First-principles data

PBE+D3(BJ) predicts that a sheet of vanadium(IV) telluride (VTe2) has a formation energy of -0.16 eV per atom.

PET-OMat-S (machine-learned potential) gives rock salt zirconium mononitride (space group Fm-3m, cubic) a formation energy of -1.82 eV per atom. Experiment gives it a formation enthalpy of -368.4 kJ/mol (298 K).

LAK gives MnFePtNi (space group R3m) (remark: not the ground state; doubtful: it includes the strain energy of another functional's geometry) a formation energy of -0.07 eV per atom.

PET-MAD-S 1.6 (machine-learned potential) gives LiAgF2 (space group P63/mmc, hexagonal) a formation energy of -2.17 eV per atom.

GGA-PBE predicts that TiNbMo2 (space group C2/m) has a formation energy of -0.07 eV per atom.

PET-OMAD-S (machine-learned potential) predicts that Hg4TeSSe2 (space group P3m1, trigonal) (2:2 superlattice) has a formation energy of -0.16 eV per atom.

GGA-PBE predicts that ScAg2Mg (space group Fm-3m, cubic) (remark: doubtful: it includes the strain energy of another functional's geometry) has a formation energy of -0.29 eV per atom.

LDA predicts that calcite-type indium orthoborate (remark: doubtful: it includes the strain energy of another functional's geometry) has a formation energy of -2.30 eV per atom.

GGA-PBE gives YIrMg (space group Imma, orthorhombic) a formation energy of -0.45 eV per atom.

WC predicts that GeSiCSn (space group P3m1) (remark: doubtful: it includes the strain energy of another functional's geometry) has a formation energy of 0.39 eV per atom.

PET-OMat-S (machine-learned potential) predicts that WSiC2 (space group P63mc, hexagonal) has a formation energy of 0.28 eV per atom.

GGA-PBEsol predicts that Pt3PdGe4 (space group Pm, monoclinic) has a formation energy of -0.52 eV per atom.

GGA-PBEsol gives Ag4TiSe4 (space group I-42m, tetragonal) a formation energy of -0.38 eV per atom.

GGA-PBEsol gives InGaPAs (space group P3m1, trigonal) a formation energy of -0.23 eV per atom.

SevenNet-0 (machine-learned potential) gives TaSnC2 (space group P3m1, trigonal) (2:2 superlattice) a formation energy of 0.35 eV per atom.

r²SCAN predicts that NaMgSb (space group P4/nmm) (remark: doubtful: it includes the strain energy of another functional's geometry) has a formation energy of -0.65 eV per atom.